Calculated properties

* AuCuGaMn (F-43m): r2SCAN m(Mn) 4.01 μ_B, m(Au) 0.05 μ_B, m(Ga) -0.05 μ_B
* N2S3Y4 (Pnnm): r2SCAN number of electrons in occupied 4d states per Y atom 1.5, occupied Y 4d band center relative to the valence band maximum -2.29 eV, number of electrons in occupied 2p states per N atom 4.1, occupied N 2p band center relative to the valence band maximum -1.31 eV, number of electrons in occupied 3p states per S atom 4.8, occupied S 3p band center relative to the valence band maximum -2.54 eV
* AlGaSe6Zn3 (R3): r2SCAN bulk modulus divided by modulus of rigidity 1.76, longitudinal elastic wave velocity (vl) 4.09 km/s, vt 2.33 km/s, mean sound speed 2.59 km/s, θD 267 K, minimum lattice contribution to the thermal conductivity 0.59 W m-1 K-1
* AuCo2Sc6 (Immm): r2SCAN total DOS at the Fermi energy calculated with SOC 0.83 per eV per atom